First-principles data

* CuHg2BS4 (space group I-4): HSE06 with spin–orbit coupling intrinsic charge-carrier density (ni, 900 K) 2.1e+16 per cm³
* HfTiS4 (space group P2/m): HSE06 with spin–orbit coupling intrinsic charge-carrier density (ni, 600 K) 4.7e+15 per cm³, intrinsic charge-carrier density (ni, 900 K) 3.2e+17 per cm³
* BaAuTeF (space group P4/nmm): HSE06 with spin–orbit coupling intrinsic charge-carrier density (ni, 900 K) 1.7e+16 per cm³
* RuPS (space group P2_1/c): HSE06 with spin–orbit coupling intrinsic charge-carrier density (ni, 600 K) 1.2e+15 per cm³, intrinsic charge-carrier density (ni, 900 K) 1.4e+17 per cm³